DFT results

orthorhombic Cs3Cu2Cl7 (Ccce) was studied in r²SCAN+U+rVV10, where its ΔE_hull equals 3 meV per atom and its ρ_calc equals 3.77 g/cm³.

Within DFT-r2SCAN, T-La2CuO4 (I4/mmm) is found to have an O 2p electron count per atom (filled states) of 4.9 and a DOS-weighted average of E − E_VBM over occupied O 2p states of -3.26 eV.